First-principles data

formula	system	method	remark	shortest interfacial S-Ni bond, adsorbate S to substrate Ni [Å]
H2S(ads) on clean Ni(100)	molecularly adsorbed at 1.04 per nm²	rev-vdW-DF2	at best metastable, as a reacted form is lower in r2SCAN+rVV10	2.15
atomic S adsorbed on bare NiSi(010), in the setting Pnma, whose b is the shortest axis	coverage of 0.89 nm⁻²	rev-vdW-DF2	the thin slab distorts; the surface is metastable, as it has a lower form; a bond of the surface opens	2.36
atomic sulfur on the bare NiAl(110) surface	coverage of 1.08 nm⁻²	vdW-DF2	-	2.35